We ran harmonic transition-state theory on rev-vdW-DF2 on the decomposition of surface-bound CH$_3$OH to surface-bound CH$_3$O and hydrogen adatom on Ru(10$\bar{1}$5) (remark: this method missed its lab check on barriers) and found that its log10 k$_{fwd}$ (s⁻¹) at 200 °C is 10.6, its log10 k$_{fwd}$ (s⁻¹) at 300 °C is 11.0, its log10 k$_{fwd}$ (s⁻¹) at 400 °C is 11.3, its log10 of the reverse rate coefficient in s⁻¹ per surface site at 300 °C, for unit coverages of the reacting species is 3.0 and its log10 of the reaction probability per incident gas molecule at 300 °C is 0.0.
When the reaction Mo(CH3C(O)CC(CH3)O)(acac)2* → Mo(acac)2* + CH3C(O)CC(CH3)O* on Mo(110) (acac: acetylacetonate) is calculated with harmonic transition-state theory on optB88-vdW//rev-vdW-DF2 (remark: the same calculation in rev-vdW-DF2 missed its lab check on barriers), the log10 k$_{fwd}$ (s⁻¹) at 200 °C is 6.6, the log10 k$_{fwd}$ (s⁻¹) at 300 °C is 7.8, the log10 k$_{fwd}$ (s⁻¹) at 400 °C is 8.6 and the log10 of the reverse rate coefficient in s⁻¹ per surface site at 300 °C, for unit coverages of the reacting species is -3.4.
When the reaction cyclo[CH2CH2CH2CHCH]* → cyclo[CH2CH2CHCHCH]* + H* on Ru/Si-terminated CsCl-type RuSi(110) is calculated with harmonic transition-state theory on RPBE//rev-vdW-DF2 (remark: the reactant is unbound in this method, so this means little), the log10 k$_{fwd}$ (s⁻¹) at 200 °C is 2.3, the log10 k$_{fwd}$ (s⁻¹) at 300 °C is 4.2 and the log10 k$_{fwd}$ (s⁻¹) at 400 °C is 5.5.
When MoOBr_ads → MoBr_ads + O_ads on silicon-terminated tetragonal MoSi$_2$(112) is calculated with harmonic transition-state theory on rev-vdW-DF2 (remark: this method missed its lab check on barriers), the log10 k$_{fwd}$ (s⁻¹) at 200 °C is 2.2, the log10 k$_{fwd}$ (s⁻¹) at 300 °C is 4.0, the log10 k$_{fwd}$ (s⁻¹) at 400 °C is 5.3 and the log10 of the reverse rate coefficient in s⁻¹ per surface site at 300 °C, for unit coverages of the reacting species is 3.8.
When the dissociation of adsorbed CpH into adsorbed Cp and H on Hf/N-terminated HfN(100) is calculated with harmonic transition-state theory on rev-vdW-DF2 (remark: this method missed its lab check on barriers; the program warned about an electronic state), the log10 k$_{fwd}$ (s⁻¹) at 200 °C is 6.3, the log10 k$_{fwd}$ (s⁻¹) at 300 °C is 7.6, the log10 k$_{fwd}$ (s⁻¹) at 400 °C is 8.6, the log10 of the reverse rate coefficient in s⁻¹ per surface site at 300 °C, for unit coverages of the reacting species is -0.2 and the log10 of the reaction probability per incident gas molecule at 300 °C is 0.0.
When the decomposition of adsorbed Ta(NH)Cl$_3$ to adsorbed Ta(NH)Cl$_2$ and adsorbed Cl on the nitrogen-terminated (10$\bar{1}$1) face of ε-TaN is calculated with harmonic transition-state theory on optB88-vdW//rev-vdW-DF2 (remark: the same calculation in rev-vdW-DF2 missed its lab check on barriers; no saddle, as the path falls straight to the products), the log10 k$_{fwd}$ (s⁻¹) at 200 °C is 13.0, the log10 k$_{fwd}$ (s⁻¹) at 300 °C is 13.1, the log10 k$_{fwd}$ (s⁻¹) at 400 °C is 13.1 and the log10 of the reverse rate coefficient in s⁻¹ per surface site at 300 °C, for unit coverages of the reacting species is 3.9.
When the reaction CH3CN* → CH2CN* + H* on Si-terminated CoSi2(111) is calculated with harmonic transition-state theory on optB88-vdW//rev-vdW-DF2 (remark: the same calculation in rev-vdW-DF2 missed its lab check on barriers), the log10 k$_{fwd}$ (s⁻¹) at 200 °C is -1.2, the log10 k$_{fwd}$ (s⁻¹) at 300 °C is 1.2, the log10 k$_{fwd}$ (s⁻¹) at 400 °C is 3.0, the log10 of the reverse rate coefficient in s⁻¹ per surface site at 300 °C, for unit coverages of the reacting species is 5.8 and the log10 of the reaction probability per incident gas molecule at 300 °C is -6.1.
We ran harmonic transition-state theory on r²SCAN+rVV10//rev-vdW-DF2 on the reaction Ti(N(CH3)2)2(CH3)Cl* + H* → Ti(N(CH3)2)2Cl* + CH4* on Al-terminated γ-TiAl(110) (remark: the same calculation in rev-vdW-DF2 missed its lab check on barriers; the slab's lower magnetic state isn't used) and found that its lg(k$_f$/s⁻¹) at 200 °C, site-normalised, unit coverages is -1.0, its lg(k$_f$/s⁻¹) at 300 °C, site-normalised, unit coverages is 1.6, its lg(k$_f$/s⁻¹) at 400 °C, site-normalised, unit coverages is 3.4 and its log10 of the reverse rate coefficient in s⁻¹ per surface site at 300 °C, for unit coverages of the reacting species is -3.1.
We ran harmonic transition-state theory on RPBE//rev-vdW-DF2 on the reaction Mo(N(CH3)2)(NH)* + H* → Mo(NH)* + HN(CH3)2* on Mo/N-terminated β-Mo2N(001) (remark: the saddle is only one stage's, and another may be higher; a much lower path may exist; DFT didn't follow the whole path) and found that its lg(k$_f$/s⁻¹) at 200 °C, site-normalised, unit coverages is -6.3, its lg(k$_f$/s⁻¹) at 300 °C, site-normalised, unit coverages is -2.9 and its lg(k$_f$/s⁻¹) at 400 °C, site-normalised, unit coverages is -0.5.
When the surface reaction CH$_3$N(C)CH_ads → CH$_3$NC_ads + CH_ads over Ni(111) is calculated with harmonic transition-state theory on r²SCAN+rVV10//rev-vdW-DF2 (remark: the same calculation in rev-vdW-DF2 missed its lab check on barriers), the log10 k$_{fwd}$ (s⁻¹) at 200 °C is 8.8, the log10 k$_{fwd}$ (s⁻¹) at 300 °C is 9.6, the log10 k$_{fwd}$ (s⁻¹) at 400 °C is 10.1 and the log10 of the reverse rate coefficient in s⁻¹ per surface site at 300 °C, for unit coverages of the reacting species is 1.4.
We ran harmonic transition-state theory on optB88-vdW//rev-vdW-DF2 on HCO* → CH* + O* on the Ni/Si-terminated NiSi(010) surface (lattice parameters b < a < c) (remark: the same calculation in rev-vdW-DF2 missed its lab check on barriers) and found that its log10 k$_{fwd}$ (s⁻¹) at 200 °C is 3.4, its log10 k$_{fwd}$ (s⁻¹) at 300 °C is 5.2, its log10 k$_{fwd}$ (s⁻¹) at 400 °C is 6.4 and its log10 of the reverse rate coefficient in s⁻¹ per surface site at 300 °C, for unit coverages of the reacting species is -5.5.
We ran harmonic transition-state theory on RPBE//rev-vdW-DF2 on surface decomposition of SiFI3* to SiFI2* + I* on the Si termination of NbSi2(10-12) (remark: the reactant is unbound in this method, so this means little) and found that its log10 k$_{fwd}$ (s⁻¹) at 200 °C is 12.9, its log10 k$_{fwd}$ (s⁻¹) at 300 °C is 12.9 and its log10 k$_{fwd}$ (s⁻¹) at 400 °C is 12.9.
When the reaction RhCp(CO)2* → Rh(CO)2* + (Cp)* on Rh(111) precovered with 3.8 NH per nm² (slab cell with a surface area of 1.57 nm²) is calculated with harmonic transition-state theory on rev-vdW-DF2 (remark: this method missed its lab check on clean surfaces' barriers; DFT didn't follow the whole path; may be too fast, as any rise to the separated fragments isn't counted), the log10 k$_{fwd}$ (s⁻¹) at 200 °C is 8.4, the log10 k$_{fwd}$ (s⁻¹) at 300 °C is 9.2, the log10 k$_{fwd}$ (s⁻¹) at 400 °C is 9.7 and the log10 γ (reaction probability per gas-phase collision with the surface, no blocking by the layer, 300 °C) is 0.0.
We ran harmonic transition-state theory on r²SCAN+rVV10//rev-vdW-DF2 on the surface reaction (CH3)2NNH2_ads → N(CH3)2_ads + NH2_ads on Ir(111) with a F precoverage of 11.6 × 10¹⁴ atoms/cm² (1.03 nm² cell) (remark: the same calculation in rev-vdW-DF2 missed its lab check on clean surfaces' barriers; may be too fast, as any rise to the separated fragments isn't counted) and found that its log10 k$_{fwd}$ (s⁻¹) at 200 °C is 4.9, its log10 k$_{fwd}$ (s⁻¹) at 300 °C is 6.5 and its log10 k$_{fwd}$ (s⁻¹) at 400 °C is 7.6.
We ran harmonic transition-state theory on RPBE//rev-vdW-DF2 on the reaction W(C6H6)2* + O* → W(cyclo[CCHCHCHCHCH])(C6H6)* + OH* on W(110) and found that its lg(k$_f$/s⁻¹) at 200 °C, site-normalised, unit coverages is -1.1, its lg(k$_f$/s⁻¹) at 300 °C, site-normalised, unit coverages is 1.3, its lg(k$_f$/s⁻¹) at 400 °C, site-normalised, unit coverages is 2.9 and its log10 of the reverse rate coefficient in s⁻¹ per surface site at 300 °C, for unit coverages of the reacting species is -19.0.
We ran harmonic transition-state theory on r²SCAN+rVV10//rev-vdW-DF2 on the reaction TiCpCl3* → Ti(cyclo[CCHCHCHCH])Cl3* + H* on Si-terminated C54-TiSi2(111) (remark: the same calculation in rev-vdW-DF2 missed its lab check on barriers) and found that its log10 k$_{fwd}$ (s⁻¹) at 200 °C is 3.4, its log10 k$_{fwd}$ (s⁻¹) at 300 °C is 5.0, its log10 k$_{fwd}$ (s⁻¹) at 400 °C is 6.1, its log10 of the reverse rate coefficient in s⁻¹ per surface site at 300 °C, for unit coverages of the reacting species is 3.4 and its log10 of the reaction probability per incident gas molecule at 300 °C is -7.3.
We ran harmonic transition-state theory on r²SCAN+rVV10//rev-vdW-DF2 on the reaction cyclo[C(CH3)(SiH)CHCHCHCH]* → (MeCp)* + SiH* on Sc/Si-terminated ScSi(010) (axes c < a < b) (remark: the same calculation in rev-vdW-DF2 missed its lab check on barriers; the program warned about an electronic state) and found that its log10 k$_{fwd}$ (s⁻¹) at 200 °C is 9.5, its log10 k$_{fwd}$ (s⁻¹) at 300 °C is 10.0, its log10 k$_{fwd}$ (s⁻¹) at 400 °C is 10.3 and its log10 of the reverse rate coefficient in s⁻¹ per surface site at 300 °C, for unit coverages of the reacting species is -5.3.
We ran harmonic transition-state theory on optB88-vdW//rev-vdW-DF2 on the loss of one H atom from adsorbed CH$_3$CH$_2$CH$_2$ to the N/Ti-terminated TiN(100) surface, leaving CH$_3$CH$_2$CH* and H* (remark: the same calculation in rev-vdW-DF2 missed its lab check on barriers) and found that its log10 k$_{fwd}$ (s⁻¹) at 200 °C is -8.2, its log10 k$_{fwd}$ (s⁻¹) at 300 °C is -4.7, its log10 k$_{fwd}$ (s⁻¹) at 400 °C is -2.3 and its log10 of the reverse rate coefficient in s⁻¹ per surface site at 300 °C, for unit coverages of the reacting species is 7.1.
We ran harmonic transition-state theory on optB88-vdW//rev-vdW-DF2 on CH$_2$CHCH$_2$* dissociation to CH$_2$CHCH* + H* on Si-terminated IrSi(011) (cell axes ordered b < a < c) (remark: the same calculation in rev-vdW-DF2 missed its lab check on barriers) and found that its log10 k$_{fwd}$ (s⁻¹) at 200 °C is 1.5, its log10 k$_{fwd}$ (s⁻¹) at 300 °C is 3.5, its log10 k$_{fwd}$ (s⁻¹) at 400 °C is 4.9 and its log10 of the reverse rate coefficient in s⁻¹ per surface site at 300 °C, for unit coverages of the reacting species is 4.3.
When AlH(CH$_3$)$_2$Cl(ads) → AlH(CH$_3$)Cl(ads) + CH$_3$(ads) on mixed-terminated (Al/Sc) Al$_3$Sc(111) is calculated with harmonic transition-state theory on optB88-vdW//rev-vdW-DF2 (remark: the same calculation in rev-vdW-DF2 missed its lab check on barriers), the log10 k$_{fwd}$ (s⁻¹) at 200 °C is 2.3, the log10 k$_{fwd}$ (s⁻¹) at 300 °C is 4.0, the log10 k$_{fwd}$ (s⁻¹) at 400 °C is 5.2 and the log10 of the reverse rate coefficient in s⁻¹ per surface site at 300 °C, for unit coverages of the reacting species is 5.3.
When *Al(C$_2$H$_5$)$_2$ + *TiCl$_4$ → *Al(C$_2$H$_5$)$_2$Cl + *TiCl$_3$ on Al-terminated Al$_3$Ti(110) is calculated with harmonic transition-state theory on rev-vdW-DF2 (remark: this method missed its lab check on barriers), the lg(k$_f$/s⁻¹) at 200 °C, site-normalised, unit coverages is 7.3, the lg(k$_f$/s⁻¹) at 300 °C, site-normalised, unit coverages is 8.2, the lg(k$_f$/s⁻¹) at 400 °C, site-normalised, unit coverages is 8.9 and the log10 of the reverse rate coefficient in s⁻¹ per surface site at 300 °C, for unit coverages of the reacting species is 11.0.
When the loss of one F atom from adsorbed CH$_3$F to the Al/Ni-terminated NiAl(110) surface, leaving CH$_3$* and F* is calculated with harmonic transition-state theory on r²SCAN+rVV10//rev-vdW-DF2 (remark: the same calculation in rev-vdW-DF2 missed its lab check on barriers), the log10 k$_{fwd}$ (s⁻¹) at 200 °C is 5.9, the log10 k$_{fwd}$ (s⁻¹) at 300 °C is 7.2, the log10 k$_{fwd}$ (s⁻¹) at 400 °C is 8.1, the log10 of the reverse rate coefficient in s⁻¹ per surface site at 300 °C, for unit coverages of the reacting species is -3.4 and the log10 of the reaction probability per incident gas molecule at 300 °C is -5.0.
We ran harmonic transition-state theory on r²SCAN+rVV10//rev-vdW-DF2 on the decomposition of surface-bound CH$_2$NH to surface-bound CH$_2$N and hydrogen adatom on Co(0001) (remark: the same calculation in rev-vdW-DF2 missed its lab check on barriers) and found that its log10 k$_{fwd}$ (s⁻¹) at 200 °C is 5.0, its log10 k$_{fwd}$ (s⁻¹) at 300 °C is 6.5, its log10 k$_{fwd}$ (s⁻¹) at 400 °C is 7.5, its log10 of the reverse rate coefficient in s⁻¹ per surface site at 300 °C, for unit coverages of the reacting species is 2.2 and its log10 of the reaction probability per incident gas molecule at 300 °C is 0.0.